{"compound": "Pt8Al2Si", "space_group": "C2/m", "method": "r2SCAN meta-GGA", "mean Bader basin volume (Pt) [Å³]": 18.8, "mean Bader basin volume (Al) [Å³]": 4.6, "mean Bader basin volume (Si) [Å³]": 6.8}